First-principles data

formula & space group & system & method & result \\
\hline
monoclinic VAsO4 & P21/c, No. 14 & - & r²SCAN + spin-orbit coupling & magnetic anisotropy constant 0.042 MJ/m³; magnetic anisotropy energy 0.018 meV per magnetic atom \\
monoclinic Ni2Pt6Ge & C2/m, No. 12 & - & r²SCAN + spin-orbit coupling & orbital moments (spins along [104], Ni) 0.019 μB; orbital moments (spins along b, Ni) 0.020 μB \\
hexagonal Sc2Co3Ir & P63/mmc, No. 194 & - & r²SCAN + spin-orbit coupling & orbital moments (spins along c, Sc) -0.009 μB \\
monoclinic scandium metaphosphate & Cc, No. 9 & - & r²SCAN & rms displacement along one axis at 0 K (Sc) 0.042 Å; rms displacement along one axis at 0 K (P) 0.042 Å; rms displacement along one axis at 0 K (O) 0.062 Å \\
orthorhombic MnGaAlO4 & Cmcm, No. 63 & - & r²SCAN & Curie Weiss temperature -150 K \\
MgAl2TeSe3 & P1 & - & r²SCAN+rVV10 & rms displacement at 298 K (Te, a) 0.108 Å; rms displacement at 298 K (Te, b) 0.108 Å; rms displacement at 298 K (Te, c) 0.118 Å; rms displacement at 298 K (Se, a) 0.110 Å; rms displacement at 298 K (Se, b) 0.110 Å; rms displacement at 298 K (Se, c) 0.104 Å \\
MnAl2Se2S2 & C2 & - & r²SCAN & rms displacement along one axis at 298 K (Mn) 0.116 Å; rms displacement along one axis at 298 K (Al) 0.101 Å; rms displacement along one axis at 298 K (Se) 0.105 Å; rms displacement along one axis at 298 K (S) 0.105 Å \\
rhombohedral Ba6PtS & R-3, No. 148 & - & r²SCAN & net moment 0.01 μB per atom \\
TiMnGa2 & P4/mmm & - & r²SCAN + spin-orbit coupling & orbital moments (spins along c, Ti) -0.014 μB; orbital moments (spins along c, Mn) 0.011 μB; orbital moments (spins along a, Mn) 0.011 μB \\
tetragonal Ti2MnAu & P4/mmm, No. 123 & - & r²SCAN & field gradient Vzz (Au) -16.4 ×10²¹ V/m²; field gradient's asymmetry (Au) 0.00; quadrupole coupling size (Au) 216 MHz; highest NQR line (Au) 108 MHz \\
rhombohedral Ba10Ag4Au & R-3m, No. 166 & Mössbauer signal from 197Au nuclei & r²SCAN & quadrupole splitting (Au) 0.70 mm/s; field gradient Vzz (Au) 6.57 ×10²¹ V/m²; field gradient's asymmetry (Au) 0.00 \\
La8Ru2C & C2/m & - & r²SCAN & log moment slope with log volume 4.92; hydrostatic bulk modulus 19.3 GPa \\